DFT results

With PBE+D3(BJ), we obtain for Va_H× (site 2 of 2) in wurtzite H₄NF (36-site supercell) a total spin moment per cell of 1 Bohr magnetons and a highest spin magnetic moment among all atomic sites of 0.985 Bohr magnetons.

Calculations on As_S (site 3 of 3) in ordered SnS₁.₅Se₀.₅ in P3m1, no. 156 (on 1 of 12 sublattice sites) with PBE+D3 (remark: doubtful) yield a total spin moment per cell of 0.111 Bohr magnetons and a highest spin magnetic moment among all atomic sites of 0.029 Bohr magnetons.

With r2SCAN meta-GGA, we obtain for Pb_In in ordered InGa₀.₅Al₀.₅O₃ in P6̄m2, no. 187 (on 1 of 8 sublattice sites) (remark: doubtful) a total spin moment per cell of 0.124 Bohr magnetons and a highest spin magnetic moment among all atomic sites of 0.022 Bohr magnetons.

With DFT (PBEsol), we obtain for a neutral Sc vacancy (site 3 of 4) in Y3Sc4InN8 in Pm (32-atom cell) (remark: doubtful: the moment doesn't fit the electron count, so bands are partly filled on this k-mesh) a total spin moment per cell of 1.52 Bohr magnetons and a highest spin magnetic moment among all atomic sites of 0.190 Bohr magnetons.

Calculations on Ga substituting for Si in β-Y2Si2O7 in C2/m (12.5% Ga) with DFT (PBE) yield a total spin moment per cell of 0.999 Bohr magnetons and a highest spin magnetic moment among all atomic sites of 0.258 Bohr magnetons.

Calculations on Va_Mo× (next to 3 Se and 3 Te) in ordered MoSe₁.₅Te₀.₅ in P3m1, no. 156 (24-site supercell) with vdW-DF-cx (remark: doubtful: the moment doesn't fit the electron count, so bands are partly filled on this k-mesh) yield a total spin moment per cell of 0.750 Bohr magnetons and a highest spin magnetic moment among all atomic sites of 0.104 Bohr magnetons.

Calculations on Ta_Ru in RuSe₂ in Pa3̄, no. 205 (on 1 of 8 sublattice sites) with r2SCAN meta-GGA yield a total spin moment per cell of 2.967 Bohr magnetons.

With DFT-LDA, we obtain for O substituting for N (site 1 of 4) in B3N2P in Cm (1 in 12) a total spin moment per cell of 1 Bohr magnetons and a highest spin magnetic moment among all atomic sites of 0.701 Bohr magnetons.

With PBE+rVV10L, we obtain for a neutral Ba vacancy in BaZrO3 in I4/mcm (30-atom cell) (remark: doubtful: the moment doesn't fit the electron count, so bands are partly filled on this k-mesh) a total spin moment per cell of 1.824 Bohr magnetons and a highest spin magnetic moment among all atomic sites of 0.113 Bohr magnetons.

With DFT (PBEsol), we obtain for a neutral Sb vacancy in CaMn2Sb2 in P-3m1 (under -2.4% of biaxial strain in the (0001) plane (on the ordered crystal's own axes), 30-atom cell) a total spin moment per cell of 0.450 Bohr magnetons and a highest spin magnetic moment among all atomic sites of 3.698 Bohr magnetons.

Calculations on K_Cs in CsMnI₃ in P6₃/mmc, no. 194 (on 1 of 6 sublattice sites) with r2SCAN meta-GGA yield a total spin moment per cell of 0.000 Bohr magnetons and a highest spin magnetic moment among all atomic sites of 4.459 Bohr magnetons.

With rev-vdW-DF2, we obtain for Bi substituting for Te (site 1 of 3) in Mo2SeTe3 in P-3m1 (5.56% Bi) (remark: doubtful) a total spin moment per cell of 0.057 Bohr magnetons and a highest spin magnetic moment among all atomic sites of 0.006 Bohr magnetons.

Calculations on a neutral Al-on-P antisite in wurtzite AlP in P63mc (36-atom cell) with DFT (PBEsol) (remark: doubtful: the moment doesn't fit the electron count, so bands are partly filled on this k-mesh) yield a total spin moment per cell of 0.500 Bohr magnetons and a highest spin magnetic moment among all atomic sites of 0.052 Bohr magnetons.

With r²SCAN+D4, we obtain for a neutral Cd vacancy in MgCdZnO3 in P3m1 (24-atom cell) a total spin moment per cell of 2 Bohr magnetons and a highest spin magnetic moment among all atomic sites of 0.267 Bohr magnetons.

With DFT (PBEsol), we obtain for Co_Cu in sulvanite-type Cu₃TaS₄ in P4̄3m, no. 215 (on 1 of 12 sublattice sites) a total spin moment per cell of 2 Bohr magnetons and a highest spin magnetic moment among all atomic sites of 1.553 Bohr magnetons.

Calculations on W_Te× in ordered WSe₁.₅Te₀.₅ in Cm, no. 8 (24-site supercell) with r²SCAN+rVV10 (remark: doubtful: the moment doesn't fit the electron count, so bands are partly filled on this k-mesh) yield a total spin moment per cell of 0.508 Bohr magnetons and a highest spin magnetic moment among all atomic sites of 0.191 Bohr magnetons.

Calculations on Cd_Li in KLiSe in P4/nmm, no. 129 (on 1 of 16 sublattice sites) with PBEsol+D3(BJ) (remark: doubtful: the moment doesn't fit the electron count, so bands are partly filled on this k-mesh) yield a total spin moment per cell of 0.749 Bohr magnetons and a highest spin magnetic moment among all atomic sites of 0.099 Bohr magnetons.

Calculations on Va_Zn× (next to 1 S and 3 Se) in Cd₃Zn₃S₄Se₂ in P3m1, no. 156 (36-site supercell) with DFT-LDA (remark: doubtful: the moment doesn't fit the electron count, so bands are partly filled on this k-mesh) yield a total spin moment per cell of 1.145 Bohr magnetons and a highest spin magnetic moment among all atomic sites of 0.245 Bohr magnetons.

Calculations on a substitutional vanadium impurity at the Si site (site 1 of 2) in ordered Mg₀.₅Zn₀.₅SiO₃ in R3, no. 146 (x_V = 25%) with PBEsol+U yield a total spin moment per cell of 1 Bohr magnetons and a highest spin magnetic moment among all atomic sites of 0.804 Bohr magnetons.

Calculations on N_O in ZnO (on 1 of 18 sublattice sites) with DFT (PBE) yield a total spin moment per cell of 0.987 Bohr magnetons and a highest spin magnetic moment among all atomic sites of 0.339 Bohr magnetons.

With DFT-LDA, we obtain for As_Se (next to 4 Pb and 2 Sn) in PbSn₄Se₅ in I4/mmm, no. 139 (x_As = 20%) (remark: doubtful) a total spin moment per cell of 0.000 Bohr magnetons and a highest spin magnetic moment among all atomic sites of 0.000 Bohr magnetons.

With DFT-LDA, we obtain for Va_Ge× (site 2 of 2) in GeSi₂N₄ in Pm, no. 6 (28-site supercell) (remark: doubtful: the moment doesn't fit the electron count, so bands are partly filled on this k-mesh) a total spin moment per cell of 3.811 Bohr magnetons and a highest spin magnetic moment among all atomic sites of 0.627 Bohr magnetons.

Calculations on Va_Ga× (site 2 of 2) in InGa₂Al₃N₆ in Cm, no. 8 (36-site supercell) with DFT (PBE) yield a total spin moment per cell of 3.001 Bohr magnetons and a highest spin magnetic moment among all atomic sites of 0.447 Bohr magnetons.

With PBE+D3(BJ), we obtain for Va_Bi× (site 3 of 6) in Bi₃Te₂Se in P3m1, no. 156 (36-site supercell) a total spin moment per cell of 0.974 Bohr magnetons and a highest spin magnetic moment among all atomic sites of 0.065 Bohr magnetons.